Calculations on polar orthorhombic (Pca21) ZrO2 ((011) film at -1% biaxial strain, uniform polarization reversal with oxygen crossing the cation planes, through Pbcm) with r2SCAN+rVV10 (remark: this method missed its lab check; real films switch at far lower fields) yield an intrinsic Ec from the steepest slope of the path (forward) of 13.9 MV/cm and an intrinsic coercive field for backward switching, from the steepest slope of the energy path of 13.9 MV/cm.